DFT results

compound & case & method & remark & E_vac − E_VBM [eV] \\
\hline
Ge1 Sb2 Se1 Te3 & 2D form & GGA-PBE & doubtful & 4.37 \\
I1 In2 Sb1 & 2D form & RPBE & doubtful & 3.72 \\
P1 Si1 & 2D form & rev-vdW-DF2 & - & 5.95 \\
S2 Sb2 Sn1 Te2 & 2D form, +2% equibiaxial in-plane strain & HSE06@PBE & doubtful & 5.38 \\
InGaSe2 & sheet & PW91 & - & 5.93 \\
Ge1 Sb4 Sn1 Te8 & 2D form, +4% equibiaxial in-plane strain & LDA & - & 5.17 \\
Bi5 Sb1 Se1 Te8 & 2D form & MS2 & - & 5.30 \\
Pt1 Te2 & 2D form, +1% equibiaxial in-plane strain & HSE06@PBE & - & 5.04 \\
Ga1 In3 Se2 Te2 & 2D form, -2% in-plane uniaxial strain perpendicular to the shortest lattice vector & SCAN & doubtful & 5.85 \\
Cl2 Pb1 & 2D form, uniaxial strain εxx = +1%, x ∥ shortest lattice vector & RPBE & - & 7.36 \\
Br2 Nb1 S2 & 2D form & rSCAN & - & 5.97 \\
S1 Se1 W1 & 2D form, -2% equibiaxial in-plane strain & r2SCAN+SOC & doubtful & 4.98 \\
Ag1 I2 In1 & 2D form, uniaxial strain εxx = -1.6%, x ∥ shortest lattice vector & HSE06@PBE & - & 5.89 \\
Ge2 S1 Se1 & 2D form, uniaxial strain εxx = +2%, x ∥ shortest lattice vector & rev-vdW-DF2 & - & 4.68 \\
Sb2 Se2 Te1 & 2D form, +1.5% equibiaxial in-plane strain & LDA & doubtful & 5.61 \\
CrSBr & sheet, -2.4% uniaxial strain in its plane, at right angles to a shortest lattice vector & r²SCAN & - & 6.49 \\
Bi1 Sb3 Se3 Te3 & 2D form, uniaxially strained in-plane by +3%, normal to a shortest lattice vector, remaining dimensions unchanged & PBE+D3(BJ) & doubtful & 5.68 \\
Sb1 Sc1 Se1 Te2 & 2D form, constrained to the AsSbSeTe2 lattice & rSCAN & - & 5.46 \\
PtO2 & sheet & r²SCAN & - & 7.32 \\
Ge1 Se1 & 2D form & GGA-PBE & - & 4.54 \\
Ge4 S5 Se3 & 2D form, constrained to the Sn4S5Se3 lattice & MS2 & doubtful & 6.51 \\
S2 W1 & 2D form & LDA & - & 5.94 \\
Mo4 S1 Se7 & 2D form, +2% equibiaxial in-plane strain & GGA-PBE & doubtful & 5.32 \\
BiI3 & sheet & HSE06@PBE & - & 6.91 \\